DFT results

PBEsol predicts that Pb2HfTiO6 (P4/mmm) (at 20 GPa) has a relative volume variation of -8.557 %.
PBEsol predicts that S2SnZr (R-3m, #166) (pressure: 2 GPa) has a relative volume variation of -3.610 %.